FeAsO4 (space group C2), neutral Fe vacancy, 24-atom cell
functional: PBEsol+DMFT
largest screened d-shell local moment in the paramagnetic phase: 4.654 μ_B
largest instantaneous d-electron local moment: 4.686 μ_B

orthorhombic InMgSc2 (space group Pmmm)
functional: PBEsol
formation enthalpy: -0.3 eV atom⁻¹

monoclinic AgInSn2Te4 (space group P2/m), neutral V_Ag, 32-atom cell
functional: r2SCAN
DOS near EF (about ±0.4 eV): 0.371 states/eV per atom

monoclinic Cu2GeO4 (space group C2/c), Pb_Ge, 1 in 4
functional: PBEsol+DMFT
largest screened d-shell local moment in the paramagnetic phase: 0.877 μ_B
largest instantaneous d-electron local moment: 0.951 μ_B

cubic AsRhTe (space group P2_13)
functional: BEEF-vdW
aggregate compressional wave velocity VP: 4.918 km s⁻¹
vt (polycrystal): 2.884 km s⁻¹
Debye characteristic temperature from elastic data: 347.1 K

orthorhombic lutetium orthovanadate (space group Cmcm), Ta_V, 1 in 6
functional: PBEsol
substitution energy: -0.8 eV

monoclinic AsBa2GeN (space group P2_1/m), neutral V_As, 40-atom cell, from the pure elements
functional: PET-OMAD-S (machine-learned potential)
formation enthalpy: 1.7 eV

rhombohedral Al2C5Hf2Ti2 (space group R-3m), Si_C (5-fold site), 1 in 15
functional: LDA
remark: doubtful: the cells may differ in a second way, such as a distortion that only some of them made, so their differences needn't come from the stated change
DOS near EF (about ±0.4 eV): 0.300 states/eV per atom

monoclinic potassium dichloroiodate (0 0 1) (space group C2/c), 4.3 Å film
functional: HSE06
conduction band minimum below the vacuum level: 3.2 eV

tetragonal Al3V5 (1 0 0) (space group I4/mmm), 9.1 Å film
functional: r2SCAN+D3(BJ)-ATM
work function Φ: 4.5 eV

TaWGe2Si2 (space group P4/mmm), (110) surface, 9.3 Å film
functional: PBEsol
work function Φ: 4.4 eV

tetragonal Br3Cs2F2I (space group I4mm)
functional: r2SCAN
remark: doubtful
orientationally averaged effective hole mass (harmonic average): 1.894 mₑ

tetragonal Cu9GeZn2 (space group P4/mmm), Al_Zn, 1 in 8
functional: r2SCAN
DOS near EF (about ±0.4 eV): 0.275 states/eV per atom

hexagonal AuC2Mn4Si (space group P-6m2)
functional: PBEsol
DOS near EF (about ±0.4 eV): 0.656 states/eV per atom
spin polarization near EF: -12.67 %
highest spin moment of any atom: 2.114 μ_B

monoclinic B2Ba2ClO6Y (space group P2_1/m), neutral V_O (site 3 of 4), 48-atom cell, from the pure elements
functional: PBEsol
formation enthalpy: 6.4 eV

La2NiAu3Ge4 (space group P-4m2), neutral Ge vacancy (site 1 of 3), 30-atom cell, from the pure elements
functional: PET-OMAD-S (machine-learned potential)
formation enthalpy: 0.4 eV

triclinic magnesium titanate (1 0 0) (space group P-1), 20.1 Å film
functional: HSE06
IP: 6.5 eV

Y3RuAl3Sn2 (space group P-62m)
functional: PBEsol
formation enthalpy: -0.7 eV atom⁻¹

Be2ZnSe3 (space group Cc), (010) surface, 16.9 Å film
functional: BEEF-vdW
conduction band minimum below the vacuum level: 3.4 eV

HgS3Zn2, (11-20) slab, about 8 Å thick (on the ordered crystal's own axes), with Se for the outermost S
functional: PBEsol+D3(BJ)
conduction band minimum below the vacuum level: 4.2 eV

rhombohedral Ba2FN (10-10) (space group R-3m), 5.7 Å film
functional: r2SCAN+D3(BJ)
calculated bandgap: 0.0 eV

tetragonal Ir2MgTa (1 1 0) (space group P4/mmm), 6.3 Å film
functional: r2SCAN
DOS near EF (about ±0.2 eV): 0.764 states/eV per atom

AlN (space group F-43m), Au substituting for Al, 1 in 16
functional: PBEsol
net μ_spin per cell: 2 μ_B
highest spin moment of any atom: 0.428 μ_B

rhombohedral IrLiO6Sr3 (space group R-3c), Ru_Ir, 1 in 4
functional: PBEsol
substitution energy: -0.8 eV

tetragonal GaGeMn (space group I4/mmm), neutral V_Ge, 30-atom cell, from the pure elements
functional: PBEsol
formation enthalpy: 1.6 eV

monoclinic Li2MnO6Te (1 0 0) (space group C2), 7.1 Å film
functional: HSE06
highest spin moment of any atom: 2.715 μ_B

monoclinic C5HfNb2Ta2 (0 1 0) (space group C2/m), 9.0 Å film
functional: r2SCAN+SOC
work function Φ: 3.5 eV

trigonal GeHfMo (space group P31m), W_Hf, 1 in 9
functional: r2SCAN
DOS near EF (about ±0.4 eV): 0.769 states/eV per atom

cubic LiOsPbV (space group F-43m)
functional: M08-SO
calculated bandgap: 2.8 eV

orthorhombic cadmium telluride (0 1 0) (space group Pnma), 9.5 Å film
functional: PBEsol+D3(BJ)
calculated bandgap: 1.7 eV
experimental value: bulk CdTe (F-43m): band gap = 1.49 eV (300 K)

triclinic AuI4NaO12 (space group P1), Mo_I (site 2 of 4), 1 in 8
functional: HSE06
unit-cell parameter a: 5.704 angstrom
lattice parameter b: 7.927 angstrom
lattice parameter c: 7.958 angstrom
doped-site bond distance d_avg, averaged over the 3 nearest neighbours: 1.730 angstrom
volume change per atom: 3.533 %

Ca2LaZn3 (space group P4/mmm)
functional: r2SCAN
cell volume per atom: 25 Å^3/atom